First-principles data

one-shot HSE06 on r2SCAN+rVV10 orbitals and geometries gives a freestanding (110)-oriented ZrO2 thin film 8 cation layers thick, cut from the ferroelectric orthorhombic Pca2_1 phase (polar axis: c, biaxial strain: +1.5%, adsorbates: none) (remark: not checked against measurements; the k-mesh can miss a band edge) an electron affinity (EA) based on the bulk conduction band edge, averaged over the top and bottom surfaces of 1.29 eV.
one-shot HSE06 on r2SCAN+rVV10 orbitals and geometries predicts that a free-standing (110) film of 8 cation layers cut from monoclinic (P21/c) Hf0.5Zr0.5O2 (Hf and Zr in alternate planes, with 2 × (O replaced by 2 F) on each face per 38 Å² cell) (remark: not checked against measurements; the k-mesh can miss a band edge) has an electron affinity Eea of the termination with the higher vacuum energy, using the bulk conduction band edge of 5.00 eV and an electron affinity measured from the bulk EC to the lower of the two surface vacuum levels of 4.93 eV.
one-shot HSE06 on r2SCAN+rVV10 orbitals and geometries predicts that a free-standing (110) film of 8 cation layers cut from monoclinic (P21/c) HfO2 (at -3% biaxial strain, bare) (remark: not checked against measurements; the k-mesh can miss a band edge) has an electron affinity (EA) based on the bulk conduction band edge, averaged over the top and bottom surfaces of 0.98 eV.